{"compound": "dissociative attachment process e + GeHBr3 → H⁻ + GeBr3 in the gas phase", "method": "B2GP-PLYP-D3(BJ)//ωB97X-D3(BJ)", "remark": "not checked against measurements", "reaction threshold energy from thermochemistry at 0 K [eV]": 2.57}
{"compound": "near-interface N dangling bond back-bonded to three Ga for Si3N4 on polar GaN faces", "system": "0.9 Å into the GaN from interface 2, the N face, (000-1), of GaN against Si3N4, total charge 0, reaction: N• + H2 → N-H + H", "method": "RPBE + transition-state theory with a kT/h prefactor", "remark": "one path at one site in one model; the released atom ends up bonded, not free; an end point may not be fully relaxed; not checked against measurements", "lg(kf/s⁻¹), ZPE-corrected, at 125 °C": 10.8, "lg(kf/s⁻¹), ZPE-corrected, at 400 °C": 11.9, "log10 of the ZPE-corrected reverse rate constant in s⁻¹ at 125 °C": 4.2, "log10 of the ZPE-corrected reverse rate constant in s⁻¹ at 400 °C": 8.0}
{"compound": "the gas-phase ligand exchange WCl5 + SiH2Cl2 → WHCl4 + SiHCl3", "method": "transition-state theory with Eckart tunneling on ωB97M-V//ωB97X-D3(BJ)", "remark": "not checked against measurements; strong spin-orbit coupling is left out", "log10(k∞/cm³ molecule⁻¹ s⁻¹) at 100 °C": -23.2, "log10(k∞/cm³ molecule⁻¹ s⁻¹) at 200 °C": -21.5, "log10(k∞/cm³ molecule⁻¹ s⁻¹) at 300 °C": -20.4, "log10(k∞/cm³ molecule⁻¹ s⁻¹) at 400 °C": -19.5}
{"compound": "tetragonal CuAl2", "space_group": "I4/mcm, #140", "system": "freestanding 0.37-nm-thick (101)-oriented thin film, 6-atomic-layer slab, Al-terminated on both sides, unrelaxed spacing of 0.34 Å to the subsurface Cu layer", "method": "RPBE on rescaled r2SCAN geometries", "density of states at the Fermi level [states/(eV atom)]": 0.548}
{"compound": "surface formed by adsorbing 0.9 Cl per nm² on clean NiSi(010) (Miller indices in the Pnma cell whose shortest axis is b)", "system": "reaction 1/2 Cl2(g) → Cl(surface), periodic surface cell, 1.13 nm² in area", "method": "r2SCAN+rVV10", "remark": "not checked against measurements; the starting surface has a lower form", "average reaction energy from zero to this coverage [eV]": -2.60}
{"compound": "atomic Rh adsorbed on Rh(111) precovered with 3.0 PF3 per nm²", "system": "slab area 1.01 × 10⁻¹⁴ cm² per cell", "method": "rev-vdW-DF2", "d_min(Rh_ads-Rh_surf) [Å]": 2.43}
{"compound": "Zn/Si co-substituted wurtzite Al0.75Sc0.25N with cation-site fractions of 8.33% Zn and 8.33% Si", "system": "fully relaxed, single Al28Sc12Si4Zn4N48 SQS", "method": "r2SCAN+rVV10", "remark": "not checked against measurements", "a lattice parameter [Å]": 3.217, "unit-cell parameter c [Å]": 5.005}
{"compound": "C on O's site in a stack of amorphous HfO2 and amorphous SiO2 between TiN(001) electrodes with 1.7 more O per nm²", "system": "2.1 Å from the electrode's outer plane at interface 1 (with the amorphous HfO2), at a site bonded to 2 Hf + 1 Ti, 8.6×10¹³ per cm²", "method": "DFT (r2SCAN)", "remark": "one site in one model; includes a wider rearrangement of the stack; only its sign was checked against measurements", "electron Schottky barrier shift (positive if the effective work function rises) [eV]": 0.00}
{"compound": "the aqueous cleavage of the Si-Si bond of Si(SiH3)2(OH)-SiH3 (a cluster model of silicon) by two HF", "system": "3 further explicit waters, etchant at 1 mol/L, its parts already together, associative path", "method": "LC-ωPBE-D3(BJ)/SMD//B3LYP-D4", "remark": "this method missed its lab check", "Gibbs energy of activation at 25 °C taken as the largest increase from the reactants or any preceding minimum [kJ mol⁻¹]": 122.0, "log10 of the Eyring rate constant per bond (s⁻¹) at 25 °C and 1 M preassociated etchant": -8.6}
{"compound": "Ge(100)-(2×1), with one OH and one H on each dimer, and every OH on the same side of the row", "system": "band of the Ge-H stretch of GeH bonded to three Ge (one mode per cell) at the reacting site before the step O-H* + MoO2Cl2 → O-MoO2Cl* + HCl, 1.3 nm² cell", "method": "DFT-PBEsol", "remark": "not checked against measurements; rough, from few k-points", "sum of the two in-plane components of the infrared intensity per cell [km/mol]": 36}
{"compound": "isolated neutral Rb–La diatomic system", "system": "lowest-energy state found, with respect to the isolated atoms", "method": "scalar-relativistic PBE0", "remark": "not checked against measurements", "interaction energy at a separation of 0.8 Å [eV]": 605.0, "interaction energy at a separation of 0.9 Å [eV]": 390.3, "interaction energy at a separation of 1 Å [eV]": 263.1, "interaction energy at a separation of 1.1 Å [eV]": 182.0, "interaction energy at a separation of 1.2 Å [eV]": 127.3, "interaction energy at a separation of 1.3 Å [eV]": 89.60}
{"compound": "Si3N4 (amorphous, surface NH2: 4.3 nm⁻², surface NH: 4.3 nm⁻²)", "system": "etch step (*N)2SiF2 + HF(g) → (*N)SiF3 + *NH (HF breaking the Si-N back bond; once the site has reacted with 1 HF; the site also has a dative bond to *NH), at the Si that starts bonded to F at 1.64, F at 1.68, N at 1.86, N at 1.96 and N at 1.97 Å, whose 1.86 Å bond breaks, 1.16 nm² cell", "method": "r2SCAN+rVV10", "remark": "its edge-sharing tetrahedra may be unusually reactive; one patch of a glass that a learned potential made; one site of one small amorphous model; the surface is metastable, as it has a lower form", "top of the slab's occupied states relative to vacuum at the end of the step, with any evolved gas removed [eV]": -5.20, "lowest unoccupied orbital energy ε_LUMO of the slab relative to E_vac (post-step, any volatile product removed) [eV]": -1.02, "Δμ per cell along the outward normal (final minus initial surface, any gaseous product removed) [e Å]": 0.09}
{"compound": "an isolated pair of neutral Ga atoms", "system": "lowest electronic state found, relative to the separate atoms", "method": "scalar-relativistic MP2", "remark": "not checked against measurements", "interaction energy at a separation of 2.2 Å [eV]": -1.165}
{"compound": "hydroxylated monoclinic ZrO2(-111) with 4.5×10¹⁴ cm⁻² bridging OH groups", "system": "reaction O-H* + Zr(NMe2)4 → O-Zr(NMe2)3* + HNMe2 (first ligand exchange), slab model with a 1.33 nm² lateral cell", "method": "HSE06-D3(BJ)//r2SCAN+rVV10", "remark": "r2SCAN+rVV10 missed its lab check on barriers; a higher saddle may lie on the way; a lower path may exist", "activation energy from the adsorbed state [eV]": 0.36, "TS energy vs. separated reactants [eV]": -2.89, "Eb,rev referenced to the adsorbed products [eV]": 0.79, "overall energy barrier including desorption (largest rise from any state to a later one) [eV]": 0.64}
{"compound": "atomic Br adlayer on Si-terminated NbSi2(10-12)", "system": "slab area 1.53 × 10⁻¹⁴ cm² per cell", "method": "r2SCAN+rVV10//rev-vdW-DF2", "remark": "not checked against measurements; the surface itself rearranges; at best metastable in rev-vdW-DF2; may be far too high, as forms that rebuild the surface were set aside", "mean energy of formation per adsorbate from Br2(g) at 11.1 per nm² [eV]": -1.36, "mean energy of formation per adsorbate from Br2(g) at 11.7 per nm² [eV]": -1.19}
{"compound": "aqueous conversion of [Ce(C5H7O2)(H2O)7]²⁺ (tricapped trigonal prismatic, doublet, ligand bound by 2 carbonyl O) to [Ce(C5H7O2)(H2O)6]²⁺ (square antiprismatic, doublet, ligand bound by 2 carbonyl O)", "system": "balanced by liquid water; ligand, in any protonation state: acetylacetonate", "method": "ωB97M-V/SMD//B3LYP-D4 with no outer waters", "remark": "not checked against measurements", "standard Gibbs energy change at 25 °C [kJ mol⁻¹]": 5.9}
{"compound": "β polymorph of Ga2O3 (C2/m) with 9.5×10²⁰ titanium atoms per cm³ in place of 2.5% of its gallium atoms", "system": "periodic array of neutral dopants, site beside 6 O, at the undoped r2SCAN lattice, site symmetry m", "method": "DFT (r2SCAN)", "remark": "not checked against measurements", "interatomic distance from Ti averaged over its first nearest neighbors (1NN) [Å]": 2.044, "shortest Ti nearest-neighbor distance [Å]": 1.955, "d_max(Ti–NN) [Å]": 2.134, "distance of Ti from the ideal lattice position [Å]": 0.02, "magnetic moment per dopant atom [Bohr magnetons]": 0.93, "mean radius R1 of the replaced atom's first coordination shell in the dopant-free host [Å]": 1.998}
{"compound": "isolated neutral Ta–Tl diatomic system", "system": "CM-frame energies, classical scattering off the repulsive wall of the lowest electronic state found", "method": "scalar-relativistic LDA", "remark": "not checked against measurements", "elastic momentum-transfer cross section Qm at 100 eV [Å²]": 5.78, "elastic momentum-transfer cross section Qm at 300 eV [Å²]": 3.79, "elastic momentum-transfer cross section Qm at 1000 eV [Å²]": 2.25, "elastic momentum-transfer cross section Qm at 3000 eV [Å²]": 1.32}
{"compound": "initially clean Cu(111) after adsorption of 6.1 N atoms per nm²", "system": "reaction NH3(g) → N(surface) + 3/2 H2(g), periodic surface cell, 0.66 nm² in area", "method": "rev-vdW-DF2//r2SCAN+rVV10", "remark": "r2SCAN+rVV10 missed its lab check; a rebuilt layer, which a real surface needn't reach", "average reaction energy from zero to this coverage [eV]": 2.03}
{"compound": "Σ5 (310) symmetric tilt grain boundary about the [001] axis in L12 Al3Sc, with Ti substituting for Al", "system": "GB solute coverage = 0.95 atoms nm⁻²", "method": "DFT-PBEsol", "remark": "the functionals differ on the solute's moment", "magnetic moment of the Ti solute [Bohr magnetons]": 0.00}
{"compound": "F on O's site in amorphous In-Ga-Zn oxide (In:Ga:Zn = 5:1:3)", "system": "at an O site originally bonded to Zn at 2.10 Å, In at 2.10 Å, In at 2.12 Å, In at 2.33 Å, Fermi level at the conduction band minimum, against ½F2 and ½O2", "method": "DD-PBE0", "remark": "a learned potential made the glass; not checked against measurements; one site in one model", "formation energy in charge state +1 [eV]": -0.78}
{"compound": "otherwise hydrogen-passivated Ge(001)(2×1) with one carbon atom incorporated as the first atom's intradimer neighbour", "system": "reaction Cl* + H* → HCl(g) (recombinative desorption) at neighbouring atoms of two dimers in one row (Ge-Cl and Ge-H), slab model with a 2.56 nm² lateral cell", "method": "HSE06-D3(BJ)//r2SCAN+rVV10", "remark": "not checked against measurements", "reaction energy ΔEr to the isolated products [eV]": 2.43}
{"compound": "γ2′-AuCd", "method": "RPBE", "remark": "not checked against measurements", "areal ballistic conductance for transport normal to the (001) plane [×10¹⁵ S/m²]": 0.754, "areal ballistic conductance for transport normal to the (100) plane [×10¹⁵ S/m²]": 0.788, "areal ballistic conductance for transport normal to the (010) plane [×10¹⁵ S/m²]": 0.768, "areal ballistic conductance for transport normal to the (110) plane [×10¹⁵ S/m²]": 0.771, "areal ballistic conductance for transport normal to the (101) plane [×10¹⁵ S/m²]": 0.789, "areal ballistic conductance for transport normal to the (011) plane [×10¹⁵ S/m²]": 0.758}
{"compound": "aluminum interstitial in amorphous SiO2", "system": "lowest-energy site per supercell, averaged over supercells", "method": "HSE06 on r2SCAN geometries", "remark": "not checked against measurements; a learned potential made the glass", "(3+/1+) charge transition level above the VBM [eV]": 2.44, "(1+/0) charge transition level above the VBM [eV]": 5.02}